Calculations on In$_{2}$GaAl$_{2}$P$_{5}$ in I$\bar{4}$m2, #119 with MACE-MPA-0 (machine-learned potential) yield an E$_{f}$ of -0.4 eV/atom.

Calculations on ZrTaW$_{2}$Si$_{2}$ in Fmm2, #42 with DFT (PBEsol) yield an E$_{f}$ of -0.4 eV/atom.

With PET-OMat-S (machine-learned potential), we obtain for Ag$_{2}$As in P4/nmm, #129 an E$_{f}$ of 0.1 eV/atom.

With DFT (PBEsol), we obtain for BaCdBiF in P4/nmm, #129 an E$_{f}$ of -1.8 eV/atom.

With r2SCAN meta-GGA, we obtain for Al$_{4}$GaP$_{4}$As in Imm2, #44 an E$_{f}$ of -0.7 eV/atom.

Calculations on CsRbTl$_{2}$Hg$_{2}$S$_{4}$ in P2, #3 with N12 yield an E$_{f}$ of -0.5 eV/atom.

Calculations on Li6S2Se in I4/mmm with DFT (PBEsol) yield an E$_{f}$ of -1.3 eV/atom.

Calculations on ScInAlN$_{3}$ in P3m1, #156 with DFT (PBEsol) yield an E$_{f}$ of -1.0 eV/atom.

Calculations on Fe$_{2}$Ga in I4/mcm, #140 with r2SCAN+rVV10 yield an E$_{f}$ of 0.1 eV/atom.

Calculations on ordered ZnS$_{0.2}$Te$_{0.8}$ in R3m, #160 with DFT (PBEsol) yield an E$_{f}$ of -0.4 eV/atom.

With SevenNet-l3i5 (machine-learned potential), we obtain for CaNi$_{3}$B in P4mm, #99 an E$_{f}$ of -0.3 eV/atom.

Calculations on CaCd$_{2}$Zn$_{2}$S$_{5}$ in R3m, #160 with DFT (PBEsol) yield an E$_{f}$ of -0.9 eV/atom.

With DFT-LDA, we obtain for PbB$_{2}$Se$_{2}$S$_{2}$ in C2, #5 an E$_{f}$ of -0.4 eV/atom.

Calculations on InAl2P2Sb in I-4m2 with BEEF-vdW yield an E$_{f}$ of -0.3 eV/atom.

Calculations on LiICl2 in P63/mmc with DFT (PBEsol) yield an E$_{f}$ of -1.1 eV/atom.

Calculations on CoAl2 in Cmcm with PET-OMat-S (machine-learned potential) yield an E$_{f}$ of -0.4 eV/atom.